Calculated properties

Crystal; Space group; System; Theory; Remark; Result
ordered Hf0.5Ti0.5O2; I41/a; (101) surface plane, terminated by O over Hf; r²SCAN; -; surface energy 1.47 J/m2
Sr2ScGaS5; Cmc21; substitutional Li on the Sr site, site 4a at 0 0.12 0; HSE; -; "transition level above valence band (+1/-1) 0.77 eV; transition level below conduction band (+1/-1) 2.16 eV"
antiperovskite Ce3AlC; -; (111) surface plane, terminated by Ce3Al over C; r²SCAN; -; work function 3.04 eV
ordered Ge0.125Si0.875O2; P3121; (01-11) surface plane, terminated by 3 O over O, from the bulk band edges; HSE; -; electron affinity 1.91 eV
BaCu2O2; I41/amd; (100) surface, ending in half a plane of Cu over BaCuO2; r²SCAN; -; outer atoms move out from slab middle (Cu) -1.01 Å
2H-aluminum nitride; -; vacancy-H pair (Vac_N–H_i); HSE; -; "binding energy (positive if they attract) (Fermi level at the conduction band's bottom) 0.23 eV; binding energy (positive if they attract) (between neutral defects) 3.30 eV"
tetragonal Zr2Cu; -; dilute Sb dopant; r²SCAN; "it replaces Cu; with a chemical potential of -0.38 eV for the replaced atom"; heat of solution from its element -1.11 eV
TiNb4; Fmmm; (113) surface plane, terminated by Nb over Nb and Ti; r²SCAN; -; surface energy 2.30 J/m2
K2CdO2; Pbcn; substitutional N on the O site; r²SCAN with HSE06 band edges; -; emission width at 300 K (hole capture at charge -1) 0.48 eV
Ba2La3Si7; P-62m; (0001) surface, ending in Ba2Si4 over La3Si3; r²SCAN; -; work function 2.99 eV
Y7ScO12; C2/c; (110) surface, ending in Y over Y2O3, from the bulk band edges; r²SCAN; -; electron affinity 0.37 eV
AgZn2AlSe4; I-42m; (001) surface plane, terminated by half a layer of Zn over 2 Se, from the bulk band edges; HSE; -; electron affinity 3.83 eV
V8GaC4; C2/m; (114) surface, ending in V8GaC4 over V8GaC4; r²SCAN; -; "outer atoms move out from slab middle (C) 0.07 Å; outer atoms move out from slab middle (Ga) -0.16 Å"
Ba2CaUO6; C2/m; substitutional Nb on the U site; r²SCAN with HSE06 band edges; -; "unpaired electrons (charge +1) 0.00; unpaired electrons (charge 0) 1; unpaired electrons (charge -1) 0.00"
alpha-quartz silicon dioxide; P3221; C-K pair (C_Si–K_i); HSE; the host may rearrange around C_Si–K_i(-1); net spin moment (charge -1) 0 μB
RbCrI3; C2/c; (001) surface plane, terminated by Rb over 2 I, from the bulk band edges; HSE; -; electron affinity 3.08 eV
quartz-type germania; -; germanium–oxygen divacancy (Vac_Ge–Vac_O); HSE; "the host may rearrange around v_Ge–v_O(-4); v_Ge–v_O(-4) may not be converged; v_Ge–v_O can rearrange into a lower defect; v_Ge(-4) may not be converged; v_Ge can rearrange into a lower defect"; binding energy (positive if they attract) (Fermi level at the conduction band's bottom) 1.47 eV
ordered Mg0.5Cd0.5Se; P-4m2; substitutional In on the Cd site, in the growth that favours it most; r²SCAN+rVV10 with HSE06 band edges; further charges may be stable; "formation energy with Fermi level at valence band top (charge +1) -1.51 eV; formation energy with Fermi level at valence band top (charge -1) 3.76 eV"
Cs3Pr2PmS6; C2/m; Pr-on-Pm antisite, in the growth that favours it most; r²SCAN+rVV10 with HSE06 band edges; -; formation energy with Fermi level in mid gap 0.00 eV
rutile titania; -; oxygen–titanium divacancy (Vac_O–Vac_Ti); HSE; "sensitive to the host's soft mode; the host may rearrange around v_O–v_Ti(+2); a lower state of v_O–v_Ti(+2) may be missing; the host may rearrange around v_Ti(0)"; binding energy (positive if they attract) (Fermi level at the host's own trapped hole's level) 0.24 eV
B-type terbium disilicate; -; (001) surface plane, terminated by O over 2 O, from the bulk band edges; HSE; 4f levels left out; electron affinity 0.89 eV
fcc gold; -; C interstitial migration; r²SCAN; -; migration barrier (in all three dimensions) 0.54 eV
corundum aluminum oxide; -; vacancy-mediated Sc diffusion on the Al sublattice, triply negative; RPA+ on r²SCAN's orbitals; this method missed its lab check; migration barrier (in all three dimensions) 2.64 eV
Na4Ge2Se5; P-1; (001) surface, ending in half a plane of Na over Se, from the bulk band edges; r²SCAN+rVV10; -; ionization energy 4.83 eV